Within PBEsol, Cu_Rh in Al3 Co1 Ni1 Rh1 in P4mm (1 in every 4 substituted) is found to have a substitution energy E_sub of 1.69 eV.
Ca_Mg in Ba2 Mg1 Mo1 O6 in Fm-3m (1 in every 4 substituted) was studied in BLYP (remark: doubtful: it includes the strain energy of another functional's geometry), where its substitution energy E_sub equals -0.49 eV.
S_P in As3 P1 Si2 Zn2 in C2 (1 in every 4 substituted) was studied in PBEsol, where its substitution energy E_sub equals 0.58 eV.
Fe_Mn in Mn1 S4 Sc2 in C2/m (1 in every 4 substituted) was studied in PBEsol, where its substitution energy E_sub equals 0.76 eV.
Ta substituting for Zn in InGaZnO4 in R3m (1 in 4) was studied in PET-MAD-S 1.6 (machine-learned potential), where its substitution energy E_sub equals 1.28 eV.
Within SevenNet-0 (machine-learned potential), Nb substituting for Zr (16-fold site) in ZrCuAl2 in C2/m (1 in 9) is found to have a substitution energy E_sub of 0.29 eV.
Within vdW-DF3-opt1, In substituting for Hg in Ag2HgSnSSe3 in Cm (1 in 4) (remark: doubtful: it includes the strain energy of another functional's geometry) is found to have a substitution energy E_sub of -0.54 eV.
Pt substituting for Ag in AgCuAsO4 in I-4 (1 in 4) was studied in HSE06, where its substitution energy E_sub equals 2.23 eV.
Within HSE06, Ga_Fe in rhombohedral BiFeO3 (1 in every 8 substituted) (remark: doubtful: it includes the strain energy of another functional's geometry) is found to have a substitution energy E_sub of -0.29 eV.
Y_Zr (site 1 of 2) in B2 Co3 Zr1 in R-3m (1 in every 6 substituted) was studied in vdW-DF-cx (remark: doubtful: it includes the strain energy of another functional's geometry), where its substitution energy E_sub equals 0.68 eV.
Within SevenNet-0 (machine-learned potential), Sb substituting for As in IrAsTe in P213 (1 in 8) is found to have a substitution energy E_sub of 0.18 eV.
Within r2SCAN, Zn_In (next to 2 As and 2 P) in As1 Ga2 In3 P4 in I-4m2 (1 in every 9 substituted) is found to have a substitution energy E_sub of 0.61 eV.
Within r²SCAN+SOC, Bi_Sb in Au2 Ca2 P1 Sb1 in P3m1 (1 in every 9 substituted) is found to have a substitution energy E_sub of 0.87 eV.
Cd substituting for Nb in AlB2-type NbB2 in P6/mmm (1 in 8) was studied in r2SCAN, where its substitution energy E_sub equals 5.06 eV.
Bi_Mo (site 2 of 2) in Mo2 S8 Ta1 V1 in Pmm2 (1 in every 4 substituted) was studied in HSE06+D3(BJ), where its substitution energy E_sub equals 5.58 eV.
Sb_Sn (10-fold site) in Au3 In3 Pd1 Sn2 in P3m1 (1 in every 8 substituted) was studied in PET-OMat-S (machine-learned potential), where its substitution energy E_sub equals 0.34 eV.